{"compound": "ThCr2Si2-type BaRh2As2", "space_group": "I4/mmm", "method": "r²SCAN", "minimum Rh–As interatomic distance [angstrom]": 2.45, "minimum Ba–As interatomic distance [angstrom]": 3.43}
{"compound": "Bi2Zr2O7", "space_group": "P21", "method": "r²SCAN", "minimum Zr–O interatomic distance [angstrom]": 2.03, "minimum Bi–O interatomic distance [angstrom]": 2.13}
{"compound": "Ca₂LaTaO₆", "space_group": "Pc", "method": "r²SCAN", "minimum Ta–O interatomic distance [angstrom]": 1.98, "minimum Ca–O interatomic distance [angstrom]": 2.26, "minimum La–O interatomic distance [angstrom]": 2.36}
{"compound": "Ba₃MnSb₂O₆", "space_group": "P-3m1", "method": "r2SCAN+U", "minimum Sb–O interatomic distance [angstrom]": 2.02, "minimum Mn–O interatomic distance [angstrom]": 2.18, "minimum Ba–O interatomic distance [angstrom]": 2.81}
{"compound": "CdSeO₃", "space_group": "Pnma", "method": "r²SCAN", "minimum Se–O interatomic distance [angstrom]": 1.71, "minimum Cd–O interatomic distance [angstrom]": 2.28}
{"compound": "Cu₂GaAlO₄", "space_group": "P-3m1", "method": "r²SCAN", "minimum Cu–O interatomic distance [angstrom]": 1.85, "minimum Al–O interatomic distance [angstrom]": 1.93, "minimum Ga–O interatomic distance [angstrom]": 1.97}
{"compound": "Bi₂InTe₄", "space_group": "R-3m", "method": "r2SCAN+rVV10", "minimum Bi–Te interatomic distance [angstrom]": 3.06, "minimum In–Te interatomic distance [angstrom]": 3.09}
{"compound": "TlCuHfS₃", "space_group": "Cmcm", "method": "r²SCAN", "minimum Cu–S interatomic distance [angstrom]": 2.28, "minimum Hf–S interatomic distance [angstrom]": 2.57, "minimum Tl–S interatomic distance [angstrom]": 3.20}
{"compound": "LiNb13O33", "space_group": "C2/m", "method": "r²SCAN", "minimum Nb–O interatomic distance [angstrom]": 1.76, "minimum Li–O interatomic distance [angstrom]": 2.50}
{"compound": "GaPSeS3", "space_group": "P1", "method": "r²SCAN", "minimum P–S interatomic distance [angstrom]": 2.05, "minimum P–Se interatomic distance [angstrom]": 2.21, "minimum Ga–S interatomic distance [angstrom]": 2.30}
{"compound": "PrTeCl", "space_group": "P4/nmm", "method": "r2SCAN+rVV10", "minimum Pr–Cl interatomic distance [angstrom]": 2.99, "minimum Pr–Te interatomic distance [angstrom]": 3.27}
{"compound": "CsVI₃", "space_group": "P6₃/mmc", "method": "r2SCAN+U+rVV10", "minimum V–I interatomic distance [angstrom]": 2.86, "minimum Cs–I interatomic distance [angstrom]": 4.05}
{"compound": "CoNi3Si8", "space_group": "Pm-3m", "method": "r²SCAN", "minimum Co–Si interatomic distance [angstrom]": 2.30, "minimum Ni–Si interatomic distance [angstrom]": 2.32}
{"compound": "Cs₂UTe₃", "space_group": "C2/m", "method": "r2SCAN+rVV10", "minimum U–Te interatomic distance [angstrom]": 3.10, "minimum Cs–Te interatomic distance [angstrom]": 3.58}
{"compound": "Tl₃TaS₄", "space_group": "I-43m", "method": "r2SCAN+rVV10", "minimum Ta–S interatomic distance [angstrom]": 2.28, "minimum Tl–S interatomic distance [angstrom]": 3.12}
{"compound": "BaSrMn2O6", "space_group": "P63/mmc", "method": "r2SCAN+U", "minimum Mn–O interatomic distance [angstrom]": 1.90, "minimum Ba–O interatomic distance [angstrom]": 2.78, "minimum Sr–O interatomic distance [angstrom]": 2.79}